DFT results

formula	system	functional	remark	result
RhCl(CO) adsorbed on Rh(111) precovered with 6.0 N per nm²	1.01 nm² cell	optB88-vdW//rev-vdW-DF2	the same calculation in rev-vdW-DF2 missed its lab check on clean surfaces; the layer has a lower arrangement that the search missed	formation energy referenced to solid Rh and gas-phase CH4, H2O, HCl and H2 0.93 eV; ΔE_ads relative to the clean surface (positive = weaker adsorption) 0.68 eV
Ru(PF3)4 adsorbed on the Ru(0001) surface precovered with 3.8 × 10^14 N atoms/cm²	in-plane cell area 1.59 nm²	RPBE//rev-vdW-DF2	the same calculation in rev-vdW-DF2 missed its lab check on clean surfaces; an adsorbed state may be short-lived	formation energy taking Ru(s), HF(g), PH3(g) and H2(g) as the reference states -4.54 eV; ΔE_ads relative to the clean surface (positive = weaker adsorption) 0.63 eV
O2 interstitial in amorphous In-Zn oxide with a cation ratio of In:Zn = 2:1	at a site beside a void where it rests at charge 0 as a triplet O2 molecule, with O bonded to Zn at 2.33 Å, and O bonded to Zn at 2.35 Å, Fermi level at the conduction band minimum, against O2 gas	HSE06 (relaxed in HSE06)	a learned potential made the glass; not checked against measurements, and a related check on crystals missed; without dispersion; one site in one model; includes a lasting rearrangement of the glass	defect formation energy, q = -1 0.42 eV; defect formation energy, q = -2 -0.18 eV
O(ads) on Mo(110) with an existing (CH3)3CN coverage of 2.9 nm⁻²	in-plane cell area 1.75 nm²	r2SCAN+rVV10//rev-vdW-DF2	the same calculation in rev-vdW-DF2 missed its lab check on clean surfaces	formation energy relative to H2O(g) and H2(g) -2.02 eV
Ir(cod)Cp adsorbed on Ir(111)	cod: 1,5-cyclooctadiene	RPBE//rev-vdW-DF2	the same calculation in rev-vdW-DF2 missed its lab check	formation energy (against Ir(cod)Cp(g)) 0.50 eV; energy of formation from Ir(s), CH4(g) and H2(g) 16.68 eV
interstitial H near Si3N4 on polar GaN faces	0.2 Å into the amorphous Si3N4 from interface 2, the N face, (000-1), of GaN against Si3N4, bonded to 1 N at charge +1, bonded to 1 N at charge -1, Fermi level at the VBM of GaN, against H2 molecules	DFT-HSE06	one site in one model; the H stays a proton, with its electrons on the stack's own atoms; its depth differs with its charge; not checked against measurements	formation energy (q = -1) 2.42 eV
C atom adsorbed on the Co/Si-terminated (110) surface of CoSi2	-	RPBE//rev-vdW-DF2	the same calculation in rev-vdW-DF2 missed its lab check	formation energy relative to CH4(g) and H2(g) 2.46 eV
N_O defect in amorphous InGaZnO4 with a low mass density of 4.75 g cm⁻³	O site, original bond lengths 1.81 Å (Ga), 2.05 Å (In), 2.21 Å (In), Fermi energy at the CBM, relative to ½N2 and ½O2	HSE06 (relaxed in HSE06)	a learned potential made the glass; not checked against measurements, and a related check on crystals missed; one site in one model; may include the glass's own relaxation	defect formation energy, q = +1 6.13 eV; defect formation energy, q = 0 4.50 eV; defect formation energy, q = -1 3.58 eV
SiBrI2 adsorbed on the Si-terminated (10-11) surface of hexagonal MoSi2	-	r2SCAN+rVV10//rev-vdW-DF2	the same calculation in rev-vdW-DF2 missed its lab check; the surface itself rearranges	formation energy ΔEf with respect to gaseous HBr, SiH4, HI and H2 -3.54 eV
OSiO adsorbed on Ru/Si-terminated CsCl-type RuSi(110)	-	r2SCAN+rVV10//rev-vdW-DF2	the same calculation in rev-vdW-DF2 missed its lab check; the surface itself rearranges; a pose that displaces a surface atom is lower	formation energy relative to H2O(g), SiH4(g) and H2(g) -1.62 eV
atomic Cu adsorbed on Al-terminated θ-CuAl2(001) precovered with 9.6 Cl per nm²	in-plane cell area 1.46 nm²	optB88-vdW//rev-vdW-DF2	the same calculation in rev-vdW-DF2 missed its lab check on clean surfaces; the surface itself rearranges; the layer rearranges into a lower form than its reference; an adsorbed atom has sunk below the surface; an adsorbed state may be short-lived; may include a further rebuilding of the surface	formation energy with respect to Cu(s) -0.18 eV; ΔE_ads relative to the clean surface (positive = weaker adsorption) -0.55 eV
CH3N(CH2)CHCHN(CH2)CH2 on Ni-terminated δ-Ni2Si(100), axes b < a < c	-	optB88-vdW//rev-vdW-DF2	the same calculation in rev-vdW-DF2 missed its lab check	formation energy relative to CH4(g), NH3(g) and H2(g) 5.91 eV
O2 interstitial in amorphous In-Ga oxide with a cation ratio of In:Ga = 1:1	adjacent to a void, where the charge 0 state is a triplet O2 molecule with no metal bound to either O, Fermi energy at the conduction band edge, relative to gaseous O2	HSE06 (relaxed in HSE06)	a learned potential made the glass; not checked against measurements, and a related check on crystals missed; without dispersion; one site in one model	defect formation energy, q = 0 1.20 eV; defect formation energy, q = -1 0.50 eV; defect formation energy, q = -2 -0.33 eV
CH3CH(CH3)NC(CH3)N* on Al/Co-terminated CoAl(110)	-	optB88-vdW//rev-vdW-DF2	the same calculation in rev-vdW-DF2 missed its lab check	formation energy relative to CH4(g), NH3(g) and H2(g) 2.96 eV
Zr(cyclo[CCHCHCHCH])Cp adsorbed on Si-terminated ZrSi2(021) (axes c < a < b)	-	r2SCAN+rVV10//rev-vdW-DF2	the same calculation in rev-vdW-DF2 missed its lab check	energy of formation from Zr(s), CH4(g) and H2(g) 8.48 eV
Ir(C2H5)F5* on Al/Ir-terminated IrAl(110)	-	optB88-vdW//rev-vdW-DF2	the same calculation in rev-vdW-DF2 missed its lab check	formation energy taking Ir(s), CH4(g), HF(g) and H2(g) as the reference states 1.81 eV